Calculations on the reaction cyclo[CH(O)CHCHCHCH]* → cyclo[CCH(O)CHCHCH]* + H* on Rh(211) with harmonic transition-state theory on rev-vdW-DF2 (remark: this method missed its lab check on barriers) yield a 200 °C forward rate constant, log10(k/s⁻¹) of 7.7, a 300 °C forward rate constant, log10(k/s⁻¹) of 8.6, a 400 °C forward rate constant, log10(k/s⁻¹) of 9.3 and a log10(k_rev/s⁻¹) at 300 °C, per site at unit coverages of 7.7. With harmonic transition-state theory on rev-vdW-DF2, we obtain for the reaction SiCH3* → CH3* + Si* on Ir(111) (remark: this method missed its lab check on barriers) a 200 °C forward rate constant, log10(k/s⁻¹) of -2.6, a 300 °C forward rate constant, log10(k/s⁻¹) of 0.0, a 400 °C forward rate constant, log10(k/s⁻¹) of 1.9 and a log10(k_rev/s⁻¹) at 300 °C, per site at unit coverages of 6.2.